DFT results

gas-phase reaction Al(N(CH3)2)3 + Si2H6 → AlH(N(CH3)2)2 + CH3N(CH3)SiH2SiH3 by transition-state theory with Eckart tunneling on PW6B95-D3(BJ)//ωB97X-D3(BJ) (remark: not checked against measurements) → log10 rate constant (cm3 molecule-1 s-1, 100 °C, high-P limit) -16.8, log10 rate constant (cm3 molecule-1 s-1, 200 °C, high-P limit) -16.5, log10 rate constant (cm3 molecule-1 s-1, 300 °C, high-P limit) -16.2, log10 rate constant (cm3 molecule-1 s-1, 400 °C, high-P limit) -16.0